Simulation summary

According to r2SCAN+rVV10, an isolated Ag adatom on Cu(100) under 3% biaxial compressive strain has an adatom–Cu bond length (shortest) at the lowest-barrier diffusion transition state of 2.47 angstrom, an adatom z coordinate at the saddle point of the easiest hop, with the clean surface's topmost atom at z = 0 of 2.08 angstrom, a QTAIM (Bader) charge at the saddle point of the lowest-barrier hop of 0.00 e and a magnitude of the adatom's Hirshfeld magnetic moment (spin only) at the easiest hop's transition state of 0.00 μ_B.